r2SCAN+rVV10 predicts that a surface Ir atom (bonded to O and 9 Ir, and to Cl of the adsorbate; 1.2 Å below the adsorbate-free surface's top heavy atom) beside reacted SOCl2 (split into ClOS (on Ir and O) and Cl (on Ir)) on O-covered Ir(111) (0.25 ML, fcc sites, 2×2) (0.98 nm⁻² coverage) (remark: other products may be lower) has a r(Ir-O) of 2.05 Å, a smallest bonded Ir–Ir distance of 2.64 Å, an Ir-Ir bond length (max) of 2.84 Å and an Ir–Cl(ads) bond length of 2.61 Å.